DFT results

Task: estimate the HSE06 with spin-orbit coupling result for BiTlO2 (P2/c).
Answer: valley splitting energy at the top of the valence band with the HSE06 hybrid functional 0.000 meV, Rashba contribution to the spin texture at the conduction band edge (HSE06) 0.00 % and Rashba character of the spin texture around the valence band maximum in HSE06 0.00 %

Q: What does HSE06 with spin-orbit coupling give for N2O (Pnma)?
A: The valley splitting energy at the top of the valence band with the HSE06 hybrid functional is 0.000 meV, the Rashba contribution to the spin texture at the conduction band edge (HSE06) is 0.00 % and the Rashba character of the spin texture around the valence band maximum in HSE06 is 0.00 %.